formula  symmetry  case  method  mean separation of the defect's carbon atom from 2 neighbouring carbon atoms in a cell of 96 lattice sites sampled at one k-point [Å]
4H-SiC  P6₃mc  scandium–carbon complex (ScSi–CSi), 4H polytype, charge -1, C1 symmetry  HSE06 at r2SCAN's lattice  1.616